According to r²SCAN+rVV10, 121Sb Mössbauer spectroscopy of RbAgSbCl6 (P312, No. 149) has a Sb Mössbauer isomer shift with respect to InSb of -4.45 mm/s, an electric quadrupole interaction parameter eQV_zz for antimony of 0.09 mm/s, a main component Vzz of the EFG tensor at Sb of -0.197 ×10²¹ V/m² and a (Vxx − Vyy)/Vzz at the Sb site of 0.00.
According to r²SCAN+rVV10, the 121Sb Mössbauer spectrum of Y4Bi2SbSe (P2/m) has a Sb Mössbauer isomer shift with respect to InSb of 1.63 mm/s, an electric quadrupole interaction parameter eQV_zz for antimony of -1.06 mm/s, a main component Vzz of the EFG tensor at Sb of 2.41 ×10²¹ V/m² and a (Vxx − Vyy)/Vzz at the Sb site of 0.78.
According to r²SCAN, the 121Sb Mössbauer spectrum of La2Rh2Sb (Immm) has a Sb Mössbauer isomer shift with respect to InSb of 1.76 mm/s, an electric quadrupole interaction parameter eQV_zz for antimony of 7.61 mm/s, a main component Vzz of the EFG tensor at Sb of -17.4 ×10²¹ V/m² and a (Vxx − Vyy)/Vzz at the Sb site of 0.02.
According to r²SCAN, 121Sb Mössbauer spectroscopy of Pd4Sb (I4/m, No. 87) has a Sb Mössbauer isomer shift with respect to InSb of 1.79 mm/s, an electric quadrupole interaction parameter eQV_zz for antimony of -2.74 mm/s, a main component Vzz of the EFG tensor at Sb of 6.25 ×10²¹ V/m² and a (Vxx − Vyy)/Vzz at the Sb site of 0.00.
According to r²SCAN+rVV10, 121Sb Mössbauer spectroscopy of BaCa2SbAs (P4mm, No. 99) has a Sb Mössbauer isomer shift with respect to InSb of 1.30 mm/s, an electric quadrupole interaction parameter eQV_zz for antimony of 0.05 mm/s, a main component Vzz of the EFG tensor at Sb of -0.103 ×10²¹ V/m² and a (Vxx − Vyy)/Vzz at the Sb site of 0.00.
According to r²SCAN, 121Sb Mössbauer spectroscopy of InGeSbO6 (P4_2nm, No. 102) has a Sb Mössbauer isomer shift with respect to InSb of 8.26 mm/s, an electric quadrupole interaction parameter eQV_zz for antimony of 1.81 mm/s, a main component Vzz of the EFG tensor at Sb of -4.14 ×10²¹ V/m² and a (Vxx − Vyy)/Vzz at the Sb site of 0.18.
At the r²SCAN+rVV10 level, 121Sb Mössbauer spectroscopy of Cs3YSb2Te6 (C2/m, No. 12) shows a Sb Mössbauer isomer shift with respect to InSb of -7.19 mm/s, an electric quadrupole interaction parameter eQV_zz for antimony of 0.54 mm/s, a main component Vzz of the EFG tensor at Sb of -1.23 ×10²¹ V/m² and a (Vxx − Vyy)/Vzz at the Sb site of 0.01.
At the r²SCAN+rVV10 level, 121Sb Mössbauer spectroscopy of Y5SbS5 (C2/m, No. 12) shows a Sb Mössbauer isomer shift with respect to InSb of 1.56 mm/s, an electric quadrupole interaction parameter eQV_zz for antimony of -0.69 mm/s, a main component Vzz of the EFG tensor at Sb of 1.58 ×10²¹ V/m² and a (Vxx − Vyy)/Vzz at the Sb site of 0.37.
At the r²SCAN+rVV10 level, 121Sb Mössbauer spectroscopy of AgSn2SbTe4 (P2/m, No. 10) shows a Sb Mössbauer isomer shift with respect to InSb of -5.52 mm/s, an electric quadrupole interaction parameter eQV_zz for antimony of 0.65 mm/s, a main component Vzz of the EFG tensor at Sb of -1.48 ×10²¹ V/m² and a (Vxx − Vyy)/Vzz at the Sb site of 0.20.
According to r²SCAN+rVV10, 121Sb Mössbauer spectroscopy of La6AlSb2 (P-62m, No. 189) has a Sb Mössbauer isomer shift with respect to InSb of 1.35 mm/s, an electric quadrupole interaction parameter eQV_zz for antimony of -1.17 mm/s, a main component Vzz of the EFG tensor at Sb of 2.66 ×10²¹ V/m² and a (Vxx − Vyy)/Vzz at the Sb site of 0.00.
According to r²SCAN+rVV10, 121Sb Mössbauer spectroscopy of BaHgSbH (P3m1, No. 156) has a Sb Mössbauer isomer shift with respect to InSb of 0.65 mm/s, an electric quadrupole interaction parameter eQV_zz for antimony of 9.72 mm/s, a main component Vzz of the EFG tensor at Sb of -22.2 ×10²¹ V/m² and a (Vxx − Vyy)/Vzz at the Sb site of 0.00.
According to r²SCAN, 121Sb Mössbauer spectroscopy of NH4Sb4F13 (I-4, No. 82) has a Sb Mössbauer isomer shift with respect to InSb of -6.81 mm/s, an electric quadrupole interaction parameter eQV_zz for antimony of 16.01 mm/s, a main component Vzz of the EFG tensor at Sb of -36.5 ×10²¹ V/m² and a (Vxx − Vyy)/Vzz at the Sb site of 0.08.
According to r²SCAN+rVV10, 121Sb Mössbauer spectroscopy of HgSn3SbP (P2_1/m, No. 11) has a Sb Mössbauer isomer shift with respect to InSb of -1.31 mm/s, an electric quadrupole interaction parameter eQV_zz for antimony of -0.49 mm/s, a main component Vzz of the EFG tensor at Sb of 1.12 ×10²¹ V/m² and a (Vxx − Vyy)/Vzz at the Sb site of 0.09.
At the r²SCAN+rVV10 level, 121Sb Mössbauer spectroscopy of Cu2Sb2S5 (C2/m, No. 12) shows a Sb Mössbauer isomer shift with respect to InSb of -4.28 mm/s, an electric quadrupole interaction parameter eQV_zz for antimony of 8.89 mm/s, a main component Vzz of the EFG tensor at Sb of -20.3 ×10²¹ V/m² and a (Vxx − Vyy)/Vzz at the Sb site of 0.03.
According to r²SCAN, the 121Sb Mössbauer spectrum of LaNiSb (P63/mmc) has a Sb Mössbauer isomer shift with respect to InSb of 2.18 mm/s, an electric quadrupole interaction parameter eQV_zz for antimony of 1.96 mm/s, a main component Vzz of the EFG tensor at Sb of -4.48 ×10²¹ V/m² and a (Vxx − Vyy)/Vzz at the Sb site of 0.00.
According to r²SCAN, 121Sb Mössbauer spectroscopy of Ti2Ni2SnSb (I-42d, No. 122) has a Sb Mössbauer isomer shift with respect to InSb of 2.83 mm/s, an electric quadrupole interaction parameter eQV_zz for antimony of -0.43 mm/s, a main component Vzz of the EFG tensor at Sb of 0.97 ×10²¹ V/m² and a (Vxx − Vyy)/Vzz at the Sb site of 0.00.